According to HSE, Ga on As's site near the interface of HfO2 on GaAs(110) (7.3 Å into the GaAs from interface 1, the upper (110) face of GaAs against HfO2, at a site bonded to 4 Ga) (remark: one site in one model; this method missed its lab check) has a trap energy E_T − E_v in GaAs band-edge reference, vertical transition 0 → -1 of 0.63 eV, a Franck-Condon relaxation energy in charge state -1 after the vertical transition from 0 of 0.25 eV, a trap energy E_T − E_v in GaAs band-edge reference, vertical transition -1 → 0 of 0.18 eV, a Franck-Condon relaxation energy in charge state 0 after the vertical transition from -1 of 0.19 eV and a configuration-coordinate difference ΔQ between the 0 and -1 charge states of 3.7 amu^½ Å.
At the HSE level, interstitial hydrogen near the interface of an Al2O3 layer on As-terminated GaAs(001) (defect 1.0 Å deep in GaAs from its bottom As-terminated (001) face (interface 2, with Al2O3), +1 state bonded to 1 As, -1 state to 1 As) (remark: one site in one model; a metastable level; this method missed its lab check; includes rebonding) shows a trap energy E_T − E_v in GaAs band-edge reference, vertical transition 0 → -1 of 1.29 eV, a Franck-Condon relaxation energy in charge state -1 after the vertical transition from 0 of 0.68 eV and a configuration-coordinate difference ΔQ between the 0 and -1 charge states of 10.6 amu^½ Å.